Formula; System; Theory; Remark; Distance from the attacked S to the leaving S [Å]; Distance from the attacked S to the molecule's F [Å]; Distance from the molecule's F to the transferred H [Å]; Distance from the leaving S to the transferred H [Å]
GeS2 in non-crystalline form; reaction S-S + HF → S-F + H-S of one molecule with one S-S bond, at one 2.05 Å bond picked for a low transition state and as typical, with the attacked S bonded to 1 S and 1 Ge, and the leaving S to 1 S and 1 Ge at an angle of 100° to the bond, with the molecule beside it, before it reacts; r2SCAN+rVV10; a learned potential made the glass; 2.05; 3.37; 0.95; 3.06